{"formula": "reaction 2 MoOCl4(g) + 3/2 Si2H6(g) → Mo(s) + MoO2Cl2(g) + 3 SiCl2(g) + 9/2 H2(g)", "xc": "ωB97M-V with measured sublimation enthalpies", "remark": "this method missed its lab check", "reaction enthalpy at 298 K [eV]": -2.06}
{"formula": "reaction Ru(Me-amd)2(CO)2(g) + 10 H2O(g) → Ru(s) + 6 CO2(g) + 4 HCN(g) + 17 H2(g)", "case": "Me-amd: N,N'-dimethylacetamidinate", "xc": "CCSD(T) with measured sublimation enthalpies", "reaction enthalpy at 298 K [eV]": 9.12}